When La2CrO6 (I-42m) is calculated with DFT (PBE) (remark: doubtful), the CBM effective mass is 1.57 m0.
We ran DFT (r2SCAN) on ordered PbZnS0.5Se1.5 (Pm) (remark: doubtful) and found that its CBM effective mass is 0.27 m0.